First-principles data

[r2SCAN] orthorhombic Mn3Rh4Cu in Pmmm: cell volume per atom = 13.6 Å^3/atom
[r2SCAN] hexagonal LaSc5Al3 in P63/mcm: width of the hyperbolic region = 0.00 eV, average interband contribution to Im(ε) in the 800–2500 nm range = 35
[r2SCAN+U+rVV10] monoclinic LiTlMoCl6 in C2: spin splitting between the valence band edges = 0.14 eV, opposite-spin conduction band edge above the CBM = 1.30 eV
[r2SCAN] rhombohedral Cs2CaP2O6 in R-3m: P–O nearest-neighbor distance = 1.54 Å, Ca–O nearest-neighbor distance = 2.40 Å, Cs–O nearest-neighbor distance = 3.08 Å
[r2SCAN+SOC] orthorhombic HfSnS3 in Pnma: valence-band spin splitting = 0.00 meV, spin-splitting parameter α of the valence band = 0.00 eV Å, magnitude of the conduction-band spin splitting = 0.00 meV, conduction-band spin-splitting coefficient α = 0.00 eV Å
[r2SCAN] orthorhombic MnPS in Pmn21: Mn 3d PDOS at EF (states/eV/Mn atom) = 0.38, P 3p PDOS at EF (states/eV/P atom) = 0.40, S 3p PDOS at EF (states/eV/S atom) = 0.10
[r2SCAN+rVV10 shifted to the HSE06 gap] monoclinic Ba3Sb2S7 in C2/c: refractive index nb at 589 nm = 2.48, refractive index nearly perpendicular to (100) at a wavelength of 589 nm = 2.54, index of refraction at 589 nm for light polarized 4° from the c-axis = 2.56
[r2SCAN+rVV10 shifted to the HSE06 gap] monoclinic NaBiSnS3 in P21/m: refractive index n at 45° from [100] (λ = 589 nm) = 3.44, refractive index nb at 589 nm = 3.47, index of refraction at 589 nm for light polarized 31° from the c-axis = 3.68
[r2SCAN+rVV10] triclinic C24H20CuN14O6 in P-1: energy above the hull (EAH) = 371 meV per atom, atomisation energy per atom = 4.95 eV per atom, ρ = 1.77 g/cm3
[r2SCAN] ScAg4Sn in P6/mmm: reflectivity at 450 nm = 50 %, reflectivity at 550 nm = 57 %, reflectivity at 633 nm = 60 %, reflectivity at 650 nm = 61 %
[r2SCAN] monoclinic Pt2Au3Zn4 in C2/m: Pt 5d PDOS at EF (states/eV/Pt atom) = 0.17, Au 5d PDOS at EF (states/eV/Au atom) = 0.056, Zn 3d PDOS at EF (states/eV/Zn atom) = 0.006
[r2SCAN] LaY2Zr in R3m: magnetization = 0.003 T, electron spin polarisation at εF = 1 %
[r2SCAN] Ta4GeB3 in P63/mmc: lightness (L*) = 74, CIELAB red-green coordinate a* = 1, CIE 1976 b* coordinate = -1, CIELAB chroma = 1
[HSE06] Ca3Fe2Hf2SiO12 in I41/acd: calculated energy gap = 4.37 eV
[r2SCAN+rVV10] Tl3Bi2MnSe6 in C2/m: magnitude of the Mn quadrupole coupling constant = 4.66 MHz, highest zero-field quadrupole resonance frequency of the Mn nuclei = 1.40 MHz
[r2SCAN+rVV10] monoclinic NaLa2AgSe4 in P2/m: hole effective mass mh* at 18° from the (100) normal = 0.57 m_e, hole effective mass along the b axis = 0.61 m_e, effective hole mass along a direction tilted 18° from the c axis = 0.78 m_e